Computed values

As measured, AgBr (phase not stated) has a smallest direct gap of 4.44 eV (4.2 K, exciton peak plus binding energy, optical absorption). Calculations on zinc-blende AgBr with PBE0 yield a calculated direct gap E_g,dir of 2.611 eV. Experiment gives CsBr (CsCl type, Pm-3m) a band gap of 7.3 eV (mostly low-temperature values). With DFT-LDA, we obtain for rock-salt CsBr in No. 225 a calculated direct gap E_g,dir of 4.262 eV. When GaAs (sphalerite, F-43m) at ambient pressure is measured, the band gap is 1.43 eV (at Γ). Calculations on cubic GaAs (at 2 GPa) with PBE0 yield a calculated direct gap E_g,dir of 2.162 eV. With HSE06 hybrid DFT, we obtain for B1 CaTe (-1% biaxial strain in the (111) plane) a calculated direct gap E_g,dir of 3.419 eV.